Computed values

PBEsol gives Ca3STe2 (P6_3/mmc, No. 194) a bulk elastic modulus of 45 GPa.
PET-OMat-S+D3(BJ) (machine-learned potential) predicts that ordered Sb2Te0.5Se2.5 (Cm, No. 8) has a bulk elastic modulus of 31 GPa.